a Si dangling bond (backed by two Si and one O) near the interface of HfSiO4 on Si(001), 0.6 Å into the Si from interface 2, the lower (001) face of Si against HfSiO4, total charge 0, reaction: Si• + H2 → Si-H + H by HISS (remark: one path at one site in one model; the same calculation in HSE06 missed its lab check) -> reaction energy from separated reactants to separated products 0.94 eV